Calculated properties

Calculations on AlHCl₂(ads) on Ni₂Al₃(10-11) with Al termination with RPBE//rev-vdW-DF2 (remark: the same calculation in rev-vdW-DF2 missed its lab check) yield an adsorption energy E_ads (negative = bound) of -1.69 eV and a formation energy referenced to solid Al and gas-phase HCl and H₂ of -3.32 eV.

Calculations on the etch step (*N)2(*NH)SiCl + H2O(g) → (*N)(*NH)SiCl(OH) + *NH (H2O breaking the Si-N back bond (to *N)) on β-Si3N4(0001) with 6.0 Cl and 6.0 NH per nm² (1.50 nm² cell) with rev-vdW-DF2//r²SCAN+rVV10 (remark: r2SCAN+rVV10 missed its lab check on barriers) yield an activation energy from the adsorbed state of 2.15 eV, a TS energy relative to isolated reactants of 2.00 eV and an E_a (reverse) of 1.49 eV.